rVV10 gives ZrPt2Se4Te2 (No. 8) a formation energy of -0.58 eV/atom. SCAN+rVV10 predicts that Ta3WMo8 (No. 71) has a density of states within about 0.4 eV of the Fermi level of 0.454 states/eV per atom. PET-MAD-S 1.6 (machine-learned potential) predicts that the (100) surface of Ca2IrPdZn (Imm2) (4.2 Å film) has a surface energy of 1.17 J/m2. PET-MAD-S 1.6 (machine-learned potential) gives the (11-20) surface plane of ordered Zr0.5Ti0.5PtSi (No. 160) (thickness t = 6.3 Å) a surface energy of 2.07 J/m2. r2SCAN gives the (11-20) surface of KRuTeO6 (P312) (10.4 Å film) (remark: not the ground state) a theoretical band gap of 0.19 eV. HSE06 predicts that Y3PSb2 (No. 139) has a theoretical band gap of 0.00 eV. HISS predicts that neutral silver on the zinc site in MgAg3ZnGa (No. 11) (simulation box of 36 atoms) has a density of states within about 0.4 eV of the Fermi level of 0.215 states/eV per atom. r2SCAN predicts that the (010) surface plane of Nb2W2Mo (No. 42) (thickness t = 4.5 Å) has a density of states within about 0.2 eV of the Fermi level of 1.058 states/eV per atom. HSE06 gives Sr8RuIrO12 (No. 148) a theoretical band gap of 0.84 eV. HSE06 gives the (100) surface plane of Hf2PdCu2 (No. 127) (thickness t = 10.2 Å) a density of states within about 0.2 eV of the Fermi level of 0.554 states/eV per atom. PBEsol predicts that iron incorporated on the nickel sublattice in CoNi2Ga6 (No. 164) (1 in every 8 substituted) has a substitution energy of 1.00 eV. SOGGA gives a neutral La vacancy in LaPd4Ag2 (I4/mmm) (28-atom cell) (remark: doubtful: the average over energy may be far from the value at the Fermi level itself, and can even change the other way) a density of states within about 0.4 eV of the Fermi level of 0.572 states/eV per atom. PBEsol predicts that the (100) surface plane of ScCuOS (No. 129) (thickness t = 7.2 Å) (remark: doubtful: the cells may differ in a second way, such as a distortion that only some of them made, so their differences needn't come from the stated change) has an ionization potential of 4.08 eV. r2SCAN gives a neutral indium vacancy (site 1 of 2) in Ti12AgIn3 (No. 123) (simulation box of 32 atoms) a mean outward shift of the defect site's first shell of neighbours of -0.050 Å and a largest shift of a host atom of 0.076 Å. r2SCAN gives the (101) surface plane of Au2ZnAt4 (No. 121) (thickness t = 5.7 Å) an electron affinity of 2.89 eV. HISS gives a (100)-oriented slab of Na4InBr5 (parent-cubic {310} orientation, with a thickness of about 14 Å) an ionization potential of 4.59 eV. GAM predicts that Au substituting for Pt (next to 4 Co, 4 Mn, 2 Ni and 2 Pt) in Mn3Co2Pt2Ni5 (Pm) (1 in 4) has a density of states within about 0.4 eV of the Fermi level of 0.991 states/eV per atom, a spin polarisation near the Fermi level of -52.83 %, a net spin moment of the cell of 35.79 μB and a largest spin moment on one atom of 3.589 μB. HSE06 gives a neutral palladium vacancy (11-fold site) in YPd5Si (No. 123) (vs. pure elements, 28 atoms/cell) (remark: doubtful: it includes the strain energy of another functional's geometry) a formation energy of 2.18 eV. HSE06 predicts that a neutral titanium vacancy (site 3 of 5) in WTi5C4Si2 (No. 156) (vs. pure elements, 48 atoms/cell) (remark: doubtful: it includes the strain energy of another functional's geometry) has a formation energy of 5.92 eV. r2SCAN gives rhodium incorporated on the copper sublattice in β-CuCNS (No. 186) (1 in every 8 substituted) a lattice constant a of 3.757 Å, a lattice constant c of 11.00 Å, a mean distance from the doped site to its nearest neighbour of 2.050 Å and a change in volume per atom of -0.872 %. PBEsol gives a neutral fluorine interstitial in Rb2LiCdF6 (No. 225) (vs. pure elements, 40 atoms/cell) a formation energy of 0.55 eV. r2SCAN predicts that lead incorporated on the silver sublattice in BeAg2SnTe4 (No. 121) (1 in every 8 substituted) has a lattice constant a of 6.150 Å, a lattice constant c of 13.26 Å, a mean distance from the doped site to its 4 nearest neighbours of 3.076 Å and a change in volume per atom of 3.243 %. PET-OMat-S (machine-learned potential) gives Nb2Mo3 (C2/m) a shear modulus (Hill average) of 72.22 GPa, a Young's modulus (Hill average) of 195.2 GPa, a Poisson's ratio (Hill average) of 0.351, a longitudinal speed of sound in a polycrystal of 5.783 km/s, a transverse speed of sound in a polycrystal of 2.769 km/s and an elastic Debye temperature of 362.7 K. Measurements on Nb0.4Mo0.6 (alloy, bcc, Im-3m) find a Debye temperature of 429.4 K (calorimetric). OFR2 predicts that TiRh4Al5 (No. 123) has a density of states within about 0.4 eV of the Fermi level of 0.376 states/eV per atom. r2SCAN gives tin incorporated on the aluminum sublattice in Ag5Al (No. 8) (1 in every 6 substituted) a density of states within about 0.4 eV of the Fermi level of 0.250 states/eV per atom. r2SCAN gives nickel incorporated on the palladium sublattice (site 1 of 4) in PtPd9Zn2 (No. 123) (1 in every 36 substituted) (remark: doubtful) a spin polarisation near the Fermi level of -17.69 % and a net spin moment of the cell of 8.284 μB. LDA gives a (10-11)-oriented slab of AlB2 (t ≈ 10 Å, outermost Al atoms replaced with Mn) a magnetic moment of 0.39 μB/atom. r2SCAN predicts that iron incorporated on the rhodium sublattice in L12 TaRh3 (No. 221) (1 in every 24 substituted) has a density of states within about 0.4 eV of the Fermi level of 0.549 states/eV per atom, a spin polarisation near the Fermi level of 4.81 %, a net spin moment of the cell of 2.302 μB and a largest spin moment on one atom of 2.701 μB. PBEsol gives a (101) film of SmVO4 (about 9 Å thick, with S for the outermost O) a work function of 5.63 eV. r2SCAN gives a neutral indium vacancy in InAlNSb (No. 156) (simulation box of 36 atoms) a mean outward shift of the defect site's first shell of neighbours of 0.557 Å and a largest shift of a host atom of 0.558 Å. LDA predicts that arsenic incorporated on the germanium sublattice (site 1 of 4) in Ge2Si3C2 (No. 160) (1 in every 12 substituted) (remark: doubtful: it includes the strain energy of another functional's geometry) has a substitution energy of -0.21 eV. N12-SX gives the (110) surface of CaYIr (F-43m) (7.1 Å film) an ionization potential of 2.88 eV.